First-principles data

1. LaPt2Al3 (No. 12): DFT (r2SCAN) net moment 0.00 μB per atom
2. antifluorite Ir2P: DFT (r2SCAN) net moment 0.00 μB per atom
3. TlBiS2 (No. 227): DFT (PBE) net moment 0.00 μB per atom
4. Sr(OCN)2 (No. 43): DFT (r2SCAN) net moment 0.00 μB per atom
5. KMn2H5 (No. 150): DFT (r2SCAN) net moment 0.00 μB per atom
6. RbAuSb (No. 63): DFT (r2SCAN) net moment 0.00 μB per atom
7. NaLu2AuTe4 (No. 160): DFT (r2SCAN) net moment 0.00 μB per atom
8. RbNaTiO3 (No. 63): DFT (r2SCAN) net moment 0.00 μB per atom
9. CaY2Se4 (No. 227): r2SCAN+rVV10 net moment 0.00 μB per atom
10. TmAu3 (No. 63): DFT (PBE) (remark: 4f moments left out) net moment 0.00 μB per atom
11. Li2SrCdAs2 (No. 26): DFT (r2SCAN) net moment 0.00 μB per atom
12. CsFePdF6 (No. 74): r2SCAN+rVV10 net moment 0.33 μB per atom